Crystal & Case & Functional & Remark & NQCC C_Q for ¹⁷O [MHz] \\
\hline
a-InGaZnO4 cooled at a rate of 3 × 10¹² K/s & O atom (bonded to 1 In, 1 Ga and 1 Zn; 3.89 Å from the defect) at interstitial H (charge +1; as a hydroxyl; nearest metals Zn at 2.4 Å, Zn at 2.5 Å, In at 2.7 Å, Ga at 2.7 Å and Zn at 2.8 Å) & HSE06 on r2SCAN geometries & such values missed their lab check; a learned potential made the glass; includes a lasting rearrangement of the glass & 5.35 \\